DFT results

Hydrogen atoms inserted at random interstitial positions in scandium trialuminide (Al3Sc) (Pm-3m, No. 221) (12.0 defects per 100 lattice sites, starting position selected by DFT screening) was studied in PBEsol (remark: the interstitials may not be on their most stable site), where its typical H–H nearest-neighbor distance equals 3.03 Å, its typical shortest H–Sc distance for each H atom equals 2.05 Å, its typical shortest H–Al distance for each H atom equals 1.85 Å, its typical Sc–Sc nearest-neighbor distance equals 4.02 Å, its typical shortest Sc–Al distance for each Sc atom equals 2.83 Å and its typical Al–Al nearest-neighbor distance equals 2.82 Å.
Within PBEsol, randomly distributed substitutional H on N sites in ditantalum nitride (Ta2N) (P-3m1, No. 164) (3.0 defects per 100 lattice sites, i.e. 9% of the N sublattice) is found to have a typical H–H nearest-neighbor distance of 4.65 Å, a typical shortest H–N distance for each H atom of 3.04 Å, a typical shortest H–Ta distance for each H atom of 2.13 Å, a typical N–N nearest-neighbor distance of 3.05 Å, a typical shortest N–Ta distance for each N atom of 2.15 Å and a typical Ta–Ta nearest-neighbor distance of 2.95 Å.
Within PBEsol, hydrogen atoms inserted at random interstitial positions in nickel monosilicide (NiSi) (Pnma, No. 62) (c = 3.1/100 per lattice site) is found to have a typical H–H nearest-neighbor distance of 4.05 Å, a typical shortest H–Ni distance for each H atom of 1.66 Å, a typical shortest H–Si distance for each H atom of 1.94 Å, a typical Ni–Ni nearest-neighbor distance of 2.64 Å, a typical shortest Ni–Si distance for each Ni atom of 2.27 Å and a typical Si–Si nearest-neighbor distance of 2.65 Å.
Hydrogen atoms inserted at random interstitial positions in molybdenum disilicide (MoSi2) (I4/mmm, No. 139) (c = 5.8/100 per lattice site) was studied in PBEsol, where its typical H–H nearest-neighbor distance equals 3.35 Å, its typical shortest H–Mo distance for each H atom equals 1.84 Å, its typical shortest H–Si distance for each H atom equals 1.80 Å, its typical Mo–Mo nearest-neighbor distance equals 3.20 Å, its typical shortest Mo–Si distance for each Mo atom equals 2.56 Å and its typical Si–Si nearest-neighbor distance equals 2.57 Å.